bare RuAl(110), surface Al atom (bonded to 6 Ru and 2 Al, and to N and Ta of the adsorbate; 0.2 Å above the adsorbate-free surface's top heavy atom) beside reacted Ta(NMe2)5 (split into C8H24N4Ta (on Al and Ru), C2H5N (on Al and Ru) and H (on Ru)), coverage 1.00 per nm² | r²SCAN+rVV10 (remark: other products may be lower) | Al-Ru bond length (min) 2.57 Å | longest Al–Ru bond length 2.75 Å | Al-Al bond length (min) 2.93 Å | Al-Al bond length (max) 2.99 Å | bond length between surface Al and adsorbate N 2.04 Å | bond length between surface Al and adsorbate Ta 3.30 Å